Simulation summary

Within r2SCAN, rubidium in an interstitial position (Rb_{i}) in Sc2O3 (R-3c) (remark: with one Sc atom pushed out of its site) is found to have a volume that one added Rb atom takes up of 27.2 Å³.